DFT results

At the HSE06 level, Ga<sub>4</sub>Co<sub>3</sub>Mn in P4/mmm, #123 (+3% axial strain in the [001] direction) shows a density of states within about 0.2 eV of the Fermi energy of 0.296 states/eV per atom, an electron spin polarization in an energy window around E<sub>F</sub> of -27.21 %, a highest spin magnetic moment among all atomic sites of 4.267 μ_B, a total energy per atom referenced to zero strain of 0.083 meV per atom and a σ (uniaxial, tension positive) of 0.434 GPa.
According to PBEsol, Cu<sub>4</sub>HfY in P4/mmm, #123 has a computed E<sub>g</sub> of 0.00 eV.
At the PBEsol+D3(BJ)-ATM level, GaAlBN3 in Imm2 shows an average volume per atom of 9.0 Å^3/atom.
At the PBEsol level, YAgSi in P-62m (remark: doubtful) shows an electron-phonon resistivity at 300 K of 57.7 μΩ cm.
At the HLE16 level, AlNaAsH in P6<sub>3</sub>mc, #186 shows a m<sub>e</sub>* of 0.19 m_e.
According to MACE-MPA-0+D3(BJ) (machine-learned potential), Ba<sub>3</sub>CaTa<sub>2</sub>O<sub>9</sub> (barium calcium tantalate) in P-3m1, #164 has an average volume per atom of 14.9 Å^3/atom.
According to SevenNet-0 (machine-learned potential), Cr<sub>2</sub>TiSiC<sub>4</sub> in P3m1, #156 (remark: doubtful: it relaxed to a cell whose proportions differ from the given one's by over 8%) has a frequency of the lowest Γ-point optical mode (negative values denote imaginary frequencies) of 61.55 cm^-1.
At the HSE06 level, KAuBr2 in P63/mmc, no. 194 (on the lattice of KAuCl2) shows a computed lowest direct bandgap of 4.544 eV.
According to PBEsol, Sc<sub>2</sub>SSe<sub>2</sub> in Immm, #71 (pressurized to 1 GPa) has an average volume per atom of 21.8 Å^3/atom.
At the r2SCAN level, RbHS (rubidium hydrosulfide) in Cmcm, #63 (pressurized to 3 GPa) (remark: without LO-TO splitting) shows a maximum zone-center phonon frequency (no LO-TO splitting) of 2664 cm^-1.
According to SevenNet-0 (machine-learned potential), PdTa in P4/nmm, #129 (-1.6% axial strain in the [100] direction) has an average volume per atom of 16.8 Å^3/atom.
According to HSE06, ZnCuSb in Cmcm, #63 has a computed E<sub>g</sub> of 0.00 eV.
At the vdW-DF-cx level, ScLuTe<sub>2</sub>BrCl in Pmm2, #25 shows a computed E<sub>g</sub> of 0.56 eV.
At the HSE06 level, Al<sub>2</sub>GaZn<sub>2</sub> in P-3m1, #164 (remark: without LO-TO splitting) shows a maximum zone-center phonon frequency (no LO-TO splitting) of 242 cm^-1.
According to r2SCAN+rVV10, AuRu<sub>2</sub>Hf<sub>3</sub> in P4/mmm, #123 has a heat of formation of -0.71 eV/atom.
According to PBEsol, Al<sub>3</sub>As<sub>2</sub>Sb in P3m1, #156 has a bulk modulus B<sub>0</sub> of 64 GPa.